First-principles data

Ga2AlN3 (11-20) surface in P3m1, no. 156, 4.7 Å film by GGA-PBEsol => average nearest-neighbor distance ⟨d_NN⟩ 1.847 Å, film thickness measured between the outermost atomic centers 3.303 Å, shortest interatomic contact 1.797 Å